DFT results

CaMnCl6 (space group C2), sheet, 1 layer by rVV10 → electron affinity 6.10 eV
Sc2Zr2O7 (space group C2/m), (010) surface, 8.9 Å film by HLE17 → electron affinity 4.38 eV
Cl<sub>2</sub>Ni (space group P6<sub>3</sub>mc), 2D sheet, 3 ML by TASK → electron affinity 5.06 eV
Cd2Zn2S3Se (space group R3m), (11-20) surface, 10.0 Å film by r2SCAN meta-GGA → electron affinity 3.98 eV
InN<sub>4</sub>Sc<sub>2</sub>Y (space group Imma), (110) surface plane, 6.9 Å slab by r2SCAN meta-GGA → electron affinity 2.28 eV
HfSTe (space group P3m1), 2D sheet, 3 ML by HSE12s → electron affinity 4.63 eV
Al<sub>2</sub>Cs<sub>2</sub>O<sub>7</sub>Sb<sub>2</sub> (space group P-3m1), (10-11) surface plane, 8.7 Å slab by BLYP → electron affinity 2.19 eV
SbSeCl (space group P3m1), sheet, 1 layer by HSE06+D3(BJ) (remark: doubtful) → electron affinity 4.29 eV
AlGa<sub>2</sub>O<sub>6</sub>Sc (space group C2/c), (001) surface plane, 7.7 Å slab by r2SCAN meta-GGA → electron affinity 3.66 eV
GeInSbTe<sub>4</sub> (space group R3m), 2D sheet, 1L by r2SCAN meta-GGA (remark: doubtful) → electron affinity 4.93 eV
B5N4P (space group I-4), (100) surface, 12.1 Å film by HSE06 hybrid DFT → electron affinity 4.07 eV
CsPSSe<sub>2</sub> (space group Immm), (110) surface plane, 17.0 Å slab by DFT (PBEsol) → electron affinity 3.53 eV
Br<sub>3</sub>CsIn (space group P-1), (001) surface plane, 8.7 Å slab by DFT (PBEsol) → electron affinity 2.99 eV
Br<sub>4</sub>HgTl<sub>2</sub> (space group C2/m), (100) surface plane, 11.8 Å slab by TASK → electron affinity 3.44 eV
Bi2Sb4STe8 (space group Cm), sheet, 2 layers by rVV10 → electron affinity 4.76 eV
BiLa<sub>2</sub>N (space group P4/nmm), (100) surface plane, 9.5 Å slab by BEEF-vdW → electron affinity 2.75 eV
Cu<sub>2</sub>GeS<sub>3</sub> (space group Imm2), (100) surface plane, 3.7 Å slab by HSE06 hybrid DFT → electron affinity 3.72 eV
BeS<sub>2</sub>Zn (space group Cm), (11-20) surface plane, 3.6 Å slab by HSEsol → electron affinity 2.46 eV
AuNaSe<sub>2</sub> (space group P2<sub>1</sub>/c), (010) surface plane, 16.7 Å slab by HSE06 hybrid DFT → electron affinity 4.67 eV
Bi<sub>2</sub>O<sub>2</sub>S (space group Pnnm), (001) surface plane, 7.6 Å slab by HSE06 hybrid DFT → electron affinity 2.96 eV
CdS (space group R3m), (11-20) surface plane, 6.2 Å slab by DFT-LDA → electron affinity 4.34 eV [observed: CdS (P63mc): electron affinity = 4.5 eV (approximate value)]
At<sub>2</sub>Sn, 2D sheet by DFT (PBEsol) → electron affinity 3.93 eV
ordered Mg<sub>0.4</sub>Cd<sub>0.6</sub>Te (space group C2), (100) surface plane, 15.3 Å slab by DFT (PBEsol) → electron affinity 4.18 eV
Bi<sub>2</sub>Se<sub>2</sub>Te, S<sub>Se</sub> (3-fold site) in a sheet, 25% S-doped by DFT (PBEsol) (remark: doubtful) → electron affinity 4.50 eV
In5P4As (space group I-4), (100) surface, 18.7 Å film by r2SCAN meta-GGA → electron affinity 3.61 eV
YBiO2I2 (space group P4mm), sheet, 3 layers by r2SCAN+rVV10 (remark: doubtful) → electron affinity 4.90 eV
ordered GeS<sub>0.25</sub>Se<sub>0.75</sub> (space group P2<sub>1</sub>/m), 2D sheet, 2 ML by r2SCAN+rVV10 → electron affinity 3.48 eV
InP (space group P4<sub>2</sub>/mnm), (001) surface plane, 14.6 Å slab by HSE06 hybrid DFT → electron affinity 4.07 eV [observed: InP (F-43m): electron affinity = 4.4 eV (300 K)]
AsBiHg (space group R3m), (11-20) surface plane, 10.0 Å slab by HSE06 hybrid DFT (remark: doubtful: this k-mesh is coarse for a metal) → electron affinity 3.59 eV
KPZn, (11-20)-oriented film, ~10 Å thick, indexed on the ordered crystal's axes, outermost K replaced by Cs by SCAN+rVV10 → electron affinity 1.78 eV
ordered Mg<sub>0.8</sub>Zn<sub>0.2</sub>Se (space group I-4m2), (100) surface plane, 4.1 Å slab by BLYP → electron affinity 2.94 eV
AgF<sub>2</sub>Na (space group C2/m), (100) surface plane, 5.4 Å slab by DFT (PBEsol) → electron affinity 3.64 eV